Within B2GP-PLYP-D3(BJ)//ωB97X-D3(BJ), the gas-phase dissociative electron attachment e⁻ + CHF=CF → CHF + CF⁻ (parent molecule: 1,2-difluorovinyl radical) (remark: not checked against measurements) is found to have a thermochemical threshold at 0 K of 4.04 eV.

Within DFT-HSE06, a Hᵢ-V_Ga pair in GaN (net spin 2 μB at charge 0 and 1 μB at charge -1) (remark: the spin is unsure) is found to have a mass-weighted structural difference ΔQ = (Σ mi ΔR_i²)^½ between charge states 0 and -1 of 1.80 amu^½ Å and a largest shift in atomic position between the relaxed 0 and -1 charge states of 0.15 Å.

Within r2SCAN+rVV10, HBr on pristine rutile-type SnO₂(110) (coverage 0.78 per nm², reacted: split into Br (on Sn) and H (on O), 1 Br-H bond opened) is found to have a change in nonlocal dispersion energy on adsorption of -0.22 eV.

An O atom (bonded to 1 In, 1 Ga and 2 Zn at 1.84 to 2.64 Å) in amorphous 2:1:1 indium-gallium-zinc oxide (defect-free, quenched sample 4) was studied in HSE06 on r2SCAN geometries (remark: such values missed their lab check; a learned potential made the glass), where its ¹⁷O QCC (C_Q) equals -4.38 MHz.

Asᵢ in 2H-MoSe₂ (P6₃/mmc) was studied in DFT-HSE06 (remark: a lower state may be missing; a charge may not be stable; this method missed its lab check), where its (+2/+3) level relative to the valence band maximum equals 0.02 eV, its (+2/+3) level's depth below the conduction band minimum equals 1.39 eV, its (0/+2) level relative to the valence band maximum equals 0.21 eV and its (0/+2) level's depth below the conduction band minimum equals 1.20 eV.

The reaction Si-O + NH3 → Si-NH2 + H-O of one molecule with one Si-O bond in carbon-doped oxide (SiCOH) with two CH3 for every three Si (amorphous Si₂₇C₁₈O₄₅H₅₄ model) (at one 1.63 Å bond picked for a low product, with the attacked Si bonded to 3 O and 1 C, and the leaving O to 2 Si at an angle of 138° to the bond) was studied in rev-vdW-DF2 on r2SCAN+rVV10 geometries (remark: barely checked against measurements; the glass is a bond-switching model; probably about 0.2 eV too low, to judge by coupled cluster on molecules), where its transition-state energy relative to the gas-phase molecule and pristine glass equals 0.87 eV and its activation energy Ea from the lowest-energy pre-reaction state at the bond equals 0.52 eV.

the gas-phase ion-pair formation e⁻ + GaH2(SiMe3) → GaH2⁻ + SiMe3⁺ + e⁻ was studied in r2SCAN-D4//ωB97X-D3(BJ) (remark: not checked against measurements), where its thermochemical threshold at 0 K equals 7.96 eV.

AlMe3 adsorbed on W(110), with half a layer of O in threefold hollows (2×1) (coverage 0.88 per nm², reacted: split into AlC2H6 (on O) and CH3 (on W), 1 Al-C bond opened) was studied in vdW-DF2 (remark: not checked against measurements; counts from the monomer, though the vapour can be largely dimers; other products may be lower), where its energy of reactive adsorption from the gas phase, negative for exothermic adsorption equals -1.59 eV.

PH₃ on the TiN(111) surface with a full monolayer of O substituting for the next N layer (coverage 1.08 per nm², intact) was studied in vdW-DF2 (remark: not checked against measurements; an idealized termination), where its adsorption energy (negative if bound) equals -0.20 eV.

Within ωB97M-V//ωB97X-D3(BJ), gaseous Ti(NMe2)(OH) (name: (dimethylamido)(hydroxo)titanium) (remark: the singlet is spin-contaminated, so the true gap is probably about twice this) is found to have a ΔE(triplet → singlet) excluding zero-point energy of 0.30 eV.

the reaction SiFCH3* → SiCH3* + F* on Si-terminated NiSi2(111) was studied in harmonic transition-state theory on optB88-vdW//rev-vdW-DF2 (remark: the same calculation in rev-vdW-DF2 missed its lab check on barriers), where its log10(kf/s⁻¹) at 200 °C equals 6.6, its log10(kf/s⁻¹) at 300 °C equals 7.6, its log10(kf/s⁻¹) at 400 °C equals 8.3 and its log10 kb (s⁻¹ per site, unit coverages) at 300 °C equals 5.5.

TiO₂ in the rutile structure ((110) film clamped to the lattice of WO2, space group Imma, the ideal rutile cell's axes a ≤ b, single domain at 0 K and fixed strain) was studied in DFT-PBEsol (remark: the same calculation in r2SCAN+rVV10 missed its lab check; undoped rutile TiO2 comes out much too soft), where its ⟨εs⟩ equals 65.9, its static k value in the film thickness direction equals 75.7, its static relative permittivity along the a axis equals 53.4, its static relative permittivity along the b axis equals 53.4 and its static εr along c equals 90.9.